Computed values

The recoil ejection of F from the surface of initially bare Ge(100), with buckled dimers (p(2×2)), then modified (added F: 15.6 per nm²) (kick along the outward normal to the F atom, which has 1 F-Ge bond to the surface and is outermost, 1.28 nm² cell at 0 K) was studied in r2SCAN+rVV10 on r2SCAN geometries (remark: the same calculation in r2SCAN missed its lab check on differences between elements' cohesive energies), where its frozen-atom removal energy (to take neutral F far away with every atom frozen) equals 5.08 eV.

The recoil ejection of H from the surface of Si(111), with one H on each top Si atom, then modified (added H: 5.2 per nm²) (kick along the outward normal to the H atom, which has 1 H-Si bond to the surface and is outermost, 1.15 nm² cell at 0 K) was studied in HSE06 on r2SCAN geometries (remark: the same calculation in r2SCAN missed its lab check on differences between elements' cohesive energies), where its frozen-atom removal energy (to take neutral H far away with every atom frozen) equals 3.81 eV.

Within PBEsol on r2SCAN geometries, the recoil ejection of HfCl from the surface of HCl-dosed clean amorphous HfO$_{2}$, 0.8 HCl/nm² (HfCl with 5 Hf-O bonds to the surface given a translational kick straight out along the normal, its Hf starting 2.21 Å under the highest atom, in a 1.19 nm² cell at 0 K) (remark: not checked against measurements; a learned potential made the glass) is found to have a frozen-atom removal energy (to take neutral HfCl far away with every atom frozen) of 19.33 eV.

Within r2SCAN+rVV10 on r2SCAN geometries, the recoil ejection of Si(OH) from the surface of Si$_{0.5}$Ge$_{0.5}$(100) with Si–Ge dimers carrying OH on the Si and H on the Ge, the Si end alternating from side to side along the row (kick along the outward normal to the group Si(OH) as a whole, which has 2 Si-Ge and 1 Si-Si bonds to the surface and whose Si lies 2.13 Å below the highest atom, 1.22 nm² cell at 0 K) (remark: not checked against measurements) is found to have a frozen-atom removal energy (to take neutral Si(OH) far away with every atom frozen) of 6.13 eV.